DFT results

| formula | case | theory | remark | result |
|---|---|---|---|---|
| amorphous SiO2 with 4.1 × 10¹⁴ F atoms/cm² | reaction SiMe3(NMe2) → SiMe3* + NMe2* (opening one of the surface's Si-O bonds; SiMe3(NMe2) = (dimethylamino)trimethylsilane), 1.45 nm² cell | rev-vdW-DF2//r2SCAN+rVV10 | not checked against measurements; one patch of a glass that a learned potential made; the slab has a lower form | reaction energy with the products still adsorbed and the surface annealed, referenced to the separated reactants -1.08 eV |
| decomposition of chemisorbed or physisorbed AlH(CH3) to surface-bound Al(CH3) and H on Al/Ni-terminated NiAl(110) | - | optB88-vdW//rev-vdW-DF2 | this method puts whole depositions too far uphill | energy change of the surface reaction, each species adsorbed on its own -0.09 eV |
| otherwise clean Si(001)-2×1 with one As atom in the nearest like top site not bonded to the site | reaction Cl* + H* → HCl(g) (recombinative desorption) at the two atoms of one dimer (Si-Cl and Si-H), 2.36 nm² cell | HSE06-D3(BJ)//r2SCAN+rVV10 | not checked against measurements | ΔE_rxn (separated products) 2.89 eV; ΔE(ads. products), pre-desorption reaction energy 2.66 eV; desorption energy E_des (gaseous product) 0.24 eV |
| surface reaction CCH2CH2CH(O)CHC_ads → CCH2CHCH(O)CHC_ads + H_ads on single-crystal Ru(0001) | - | optB88-vdW//rev-vdW-DF2 | not checked against measurements | energy change of the surface reaction, each species adsorbed on its own 0.47 eV |
| Ir(111) surface step N2H4(a) → NH2NH(a) + H(a) (1.2 MeCp/nm² preadsorbed) | 1.61 nm² cell | r2SCAN+rVV10//rev-vdW-DF2 | not checked against measurements | energy change of the surface reaction, each species adsorbed on its own -0.33 eV |
| reaction Mo(OH)Cl4* + H* → MoCl4* + H2O* on Si-terminated tetragonal MoSi2(112) | - | RPBE//rev-vdW-DF2 | this method puts whole depositions too far uphill | energy change of the surface reaction, each species adsorbed on its own 0.97 eV |
| dissociation of surface-bound cyclo[C(CHCH3)CCHCHCH] into cyclo[C(CCH3)CCHCHCH]* and H* on NiSi2(111) terminated by Si | - | r2SCAN+rVV10//rev-vdW-DF2 | not checked against measurements | energy change of the surface reaction, each species adsorbed on its own 0.43 eV |
| amorphous HfO2 with 6.7 OH per nm² | reaction [C4H9S]* + MoO2Cl2 → Cl* + [C4H9S]MoO2Cl at a full inhibitor layer of butanethiol (bound by BuSH + OH* → C4H9S* + H2O; 3.3 per nm²), 1.19 nm² cell | optB88-vdW//r2SCAN+rVV10 | not checked against measurements; one patch of a glass that a learned potential made; the separated products may be too high | overall reaction energy, separated reactants to separated products -0.16 eV |
| surface reaction Al(CH3CH(CH2)CH3)(acac)(ads) → Al(CH3CH(CH2)CH3)(ads) + acac(ads) on CoAl(110) with Al/Co termination | acac: acetylacetonate | r2SCAN+rVV10//rev-vdW-DF2 | this method puts whole depositions too far uphill; the program warned about an electronic state; the slab's lower magnetic state isn't used | energy change of the surface reaction, each species adsorbed on its own 0.42 eV |
| decomposition of chemisorbed or physisorbed Ti(NH2)Cl2 to surface-bound Ti(NH2)Cl and Cl on N/Ti-terminated TiN(100) | - | optB88-vdW//rev-vdW-DF2 | this method puts whole depositions too far uphill | energy change of the surface reaction, each species adsorbed on its own 0.63 eV |
| surface reaction WOBr3_ads → WOBr2_ads + Br_ads on single-crystal W(110) | - | RPBE//rev-vdW-DF2 | this method puts whole depositions too far uphill; a bond is so stretched that an adsorbate may be little more than its pieces | energy change of the surface reaction, each species adsorbed on its own -0.28 eV |
| reaction MoCp2Cl2* + Al(CH3)3* → MoCp2Cl* + Al(CH3)3Cl* on Mo(110) | - | RPBE//rev-vdW-DF2 | this method puts whole depositions too far uphill; a pose with a barely broken bond is lower | energy change of the surface reaction, each species adsorbed on its own -1.85 eV |
| model Ru native oxide: disordered RuO2 overlayer on Ru(0001), 3.8 OH per nm² | reaction SiMe3(NMe2) → C5H14NSi* + H* (by C-H scission; SiMe3(NMe2) = (dimethylamino)trimethylsilane), 1.57 nm² cell | r2SCAN+rVV10 | not checked against measurements; one patch of a glass that a learned potential made | final-state energy with products adsorbed, relative to reactants at infinite separation -2.32 eV |
| the reaction CHCCHCO* → CHCCHC* + O* on Rh(111) | - | r2SCAN+rVV10//rev-vdW-DF2 | not checked against measurements; the slab's lower magnetic state isn't used | energy change of the surface reaction, each species adsorbed on its own 0.03 eV |
| the reaction Si2H6* + Br* → SiH3SiH2* + HBr* on Si-terminated tetragonal WSi2(112) | - | optB88-vdW//rev-vdW-DF2 | not checked against measurements | energy change of the surface reaction, each species adsorbed on its own 0.68 eV |
| HCO(ads) → CO(ads) + H(ads) on Al-terminated Al3Ti(110) | - | RPBE//rev-vdW-DF2 | not checked against measurements | energy change of the surface reaction, each species adsorbed on its own -0.14 eV |
| H/Si(001)-(2×1) with one subsurface C atom under the active site | reaction H* + H* → H2(g) (recombinative desorption) at neighbouring atoms of two dimers in one row (Si-H and Si-H), 2.36 nm² cell | r2SCAN+rVV10 | not checked against measurements | ΔE_rxn (separated products) 2.37 eV; ΔE(ads. products), pre-desorption reaction energy 2.31 eV; desorption energy E_des (gaseous product) 0.05 eV |
| elementary step CH3C(CH2)CH3* → CH3C(CH)CH3* + H* on β-Mo2N(001) (Mo/N termination) | - | optB88-vdW//rev-vdW-DF2 | not checked against measurements | energy change of the surface reaction, each species adsorbed on its own 0.09 eV |
| surface reaction NH(ads) → H(ads) + N(ads) on Co/Si-terminated CoSi(100) | - | RPBE//rev-vdW-DF2 | not checked against measurements | energy change of the surface reaction, each species adsorbed on its own 0.69 eV |
| hydroxylated m-ZrO2(-111), bridging OH coverage 4.5 nm⁻² | reaction Mo(PhEt)2 → Mo(PhEt)* + PhEt (Mo(PhEt)2 = bis(ethylbenzene)molybdenum), 1.33 nm² cell | HSE06-D3(BJ)//r2SCAN+rVV10 | not checked against measurements | overall reaction energy, separated reactants to separated products -0.37 eV |
| *Al(C2H5)2Cl → *Al(C2H5)2 + *Cl on theta-CuAl2(001) (Al-terminated) | - | optB88-vdW//rev-vdW-DF2 | this method puts whole depositions too far uphill | energy change of the surface reaction, each species adsorbed on its own 0.37 eV |
| the reaction Al(Me-amd)Cl* → Al(Me-amd)* + Cl* on Al/Rh-terminated RhAl(110) | Me-amd: N,N'-dimethylacetamidinate | RPBE//rev-vdW-DF2 | this method puts whole depositions too far uphill | energy change of the surface reaction, each species adsorbed on its own -0.19 eV |
| OH-terminated amorphous Ta2O5 (4.7 OH nm⁻²) | reaction [C4H9S]* + HfCl4 → Cl* + [C4H9S]HfCl3 at a full inhibitor layer of butanethiol (bound by BuSH + OH* → C4H9S* + H2O; 3.1 per nm²), 1.27 nm² cell | rev-vdW-DF2//r2SCAN+rVV10 | not checked against measurements; in the adsorbed product the ligand only bridges to the surface; one patch of a glass that a learned potential made; the slab has a lower form | final-state energy with products adsorbed, relative to reactants at infinite separation -0.69 eV |
| SiH3Cl(ads) → SiH2Cl(ads) + H(ads) on Si-terminated Mo3Si(110) | - | r2SCAN+rVV10//rev-vdW-DF2 | not checked against measurements | energy change of the surface reaction, each species adsorbed on its own 0.32 eV |